Simulation summary

| Formula | Functional | Remark | Eth (thermochemical, 0 K) [eV] |
|---|---|---|---|
| gas-phase dissociative ionization e⁻ + MoO2Cl2(NMe3) → MoO2Cl(NMe3)⁺ + Cl + 2 e⁻ | ωB97M-V//ωB97X-D3(BJ) | not checked against measurements | 10.32 |
| gas-phase dissociative electron attachment e⁻ + Nb(NtBu)Br → Nb(NtBu)⁻ + Br | ωB97M-V//ωB97X-D3(BJ) | not checked against measurements | 3.17 |
| the gas-phase ion-pair formation e⁻ + WHF3 → WF3⁺ + H⁻ + e⁻ | CCSD(T)//ωB97X-D3(BJ) | not checked against measurements; a ground state's spin is unsure | 10.62 |
| the gas-phase ion-pair formation e⁻ + MgBr(OH) → MgBr⁺ + OH⁻ + e⁻ | PBE0-D3(BJ)//ωB97X-D3(BJ) | not checked against measurements | 10.49 |
| gas-phase dissociative ionization e⁻ + Hf(MeCp)(NMe2) → Hf(NMe2) + MeCp⁺ + 2 e⁻ | r²SCAN-D4//ωB97X-D3(BJ) | not checked against measurements; a ground state's spin is unsure | 11.94 |
| the gas-phase ion-pair formation e⁻ + SnH2(NH2)2 → SnH2(NH2)⁺ + NH2⁻ + e⁻ | B2GP-PLYP-D3(BJ)//ωB97X-D3(BJ) | not checked against measurements | 9.34 |
| gas-phase dissociative ionization e⁻ + ZnMe2(SMe2) → ZnMe2 + Me2S⁺ + 2 e⁻ | ωB97M-V//ωB97X-D3(BJ) | not checked against measurements | 8.78 |
| gas-phase dissociative electron attachment e⁻ + Ga(EtCp) → Ga + EtCp⁻ | PBE0-D3(BJ)//ωB97X-D3(BJ) | not checked against measurements | 1.88 |